DFT results

Ru_4/m-WO3(001) (clean surface), lowest-energy isomer identified, without surface reaction; r2SCAN+rVV10 (remark: this method missed its lab check; an atom lies within the surface; the flat form isn't level); energy to remove one atom from the cluster as an isolated adatom: 1.79 eV
a 4-atom Nb cluster on hydroxylated monoclinic HfO2(-111), with 2.3 terminal OH and 2.3 bridging OH per nm², lowest form found, unreacted with the surface; r2SCAN+rVV10 (remark: this method missed its lab check; may include a change of the surface itself; rests on an intact structure that is metastable against reacting with the surface); energy to remove one atom from the cluster as an isolated adatom: 2.74 eV
4-atom Ag nanocluster on β-Si3N4(10-10) whose surface holds 4.5 NH2 and 4.5 NH per nm², lowest-energy isomer identified, without surface reaction; DFT (PBEsol) (remark: the same calculation in r2SCAN+rVV10 missed its lab check; may include a change of the surface itself); energy to remove one atom from the cluster as an isolated adatom: 1.95 eV
a 6-atom Mn cluster on bare Si(100), with buckled dimers (p(2×2)), lowest form found, unreacted with the surface; rev-vdW-DF2 (remark: the same calculation in r2SCAN+rVV10 missed its lab check; an atom lies within the surface; may include a change of the surface itself; the intact adatom is only metastable; the flat form isn't level); energy to remove one atom from the cluster as an isolated adatom: 0.89 eV